DFT results

1. Ba2Ga2Al [C2/m]: r²SCAN Fermi-level DOS projected onto Ba 5d orbitals (per eV per Ba atom) 0.45, Fermi-level DOS projected onto Ga 4s orbitals (per eV per Ga atom) 0.026, Fermi-level DOS projected onto Ga 4p orbitals (per eV per Ga atom) 0.50, Fermi-level DOS projected onto Al 3p orbitals (per eV per Al atom) 0.16
2. Fr2EuCl4 [#139]: r2SCAN+rVV10 valence-band hole effective mass within the ab plane 14 m0